Computed values

Calculations on LuPtBi [P4/nmm] with DFT-PBEsol yield a density of 12.73 g cm⁻³ and a mean NN distance of 2.874 angstrom.
With PBE0@PBE, we obtain for In2Ga3AlAs6 [P1] (+2.4% biaxial strain in the (001) plane) a computed direct gap Eg,dir of 1.288 eV.